Simulation summary

At the PBE+D3(BJ) level, Hf3ReS4Se4 in P3m1 (at 4 GPa) shows a V/N of 20.0 Å3/atom. At the PBEsol level, ZnB4In in Pmmm shows a DOS within ~0.2 eV of EF of 0.152 states/eV per atom. At the PBEsol level, CuBS2 in I-42d ((001) plane strained biaxially by +2.4%) shows a static dielectric constant ε0 of 9.7. According to LDA, Pt3NiTe4 in R3m has a DOS within ~0.2 eV of EF of 0.497 states/eV per atom. According to r2SCAN, Sr4ZrTi3O12 in Pmmm (at 4 GPa) has a theoretical bandgap energy of 2.55 eV. At the PET-MAD-S 1.6 (machine-learned potential) level, SnC3Si in R3m (remark: without LO-TO splitting) shows an ω_max(Γ) of 1130 1/cm. At the PBEsol level, SrCaTi2O6 in Fm-3m shows an a of 7.737 angstrom, a ρ of 4.581 g/cm³ and an average nearest-neighbour interatomic distance of 2.094 angstrom. At the HSE06@PBE level, Cd2ZnS2Se in P3m1 shows a theoretical bandgap energy of 1.43 eV.